Simulation summary

[DFT (PBEsol)] Mo₃ZrC₂N₂ (space group C2/m, #12), (010) surface plane, slab thickness = 4.4 Å: work function φ = 3.90 eV